Computed values

ScInN2 in P3m1; DFT (PBE); atomic volume: 12.3 Å³ per atom
rhombohedral WTiCSi in R3m; DFT (PBE); atomic volume: 13.2 Å³ per atom